{"compound": "monoclinic wolframite-type copper tungstate", "method": "r²SCAN+U", "remark": "without scattering by spins", "κph,a (300 K, r2SCAN+U BTE) [W/(m K)]": 6.59, "lattice thermal conductivity along the b axis at 300 K (BTE, r2SCAN+U) [W/(m K)]": 6.53, "lattice thermal conductivity along the c axis at 300 K (BTE, r2SCAN+U) [W/(m K)]": 7.32, "maximum directional κL at 300 K from the r2SCAN+U phonon Boltzmann transport equation [W/(m K)]": 9.26, "r2SCAN+U BTE mean phonon thermal conductivity at 300 K neglecting phonon-isotope scattering [W/(m K)]": 6.96}
{"compound": "rhombohedral Bi2CuFeO6", "space_group": "R3", "method": "r²SCAN+U", "remark": "without scattering by spins", "κph,a (300 K, r2SCAN+U BTE) [W/(m K)]": 3.95, "lattice thermal conductivity along the b axis at 300 K (BTE, r2SCAN+U) [W/(m K)]": 3.95, "lattice thermal conductivity along the c axis at 300 K (BTE, r2SCAN+U) [W/(m K)]": 3.21, "maximum directional κL at 300 K from the r2SCAN+U phonon Boltzmann transport equation [W/(m K)]": 3.95, "r2SCAN+U BTE mean phonon thermal conductivity at 300 K neglecting phonon-isotope scattering [W/(m K)]": 3.70}
{"compound": "NaGdTi2O6", "space_group": "Pmn21", "method": "r²SCAN+U", "remark": "without scattering by spins", "κph,a (300 K, r2SCAN+U BTE) [W/(m K)]": 4.03, "lattice thermal conductivity along the b axis at 300 K (BTE, r2SCAN+U) [W/(m K)]": 3.24, "lattice thermal conductivity along the c axis at 300 K (BTE, r2SCAN+U) [W/(m K)]": 3.56, "maximum directional κL at 300 K from the r2SCAN+U phonon Boltzmann transport equation [W/(m K)]": 4.03, "r2SCAN+U BTE mean phonon thermal conductivity at 300 K neglecting phonon-isotope scattering [W/(m K)]": 3.63}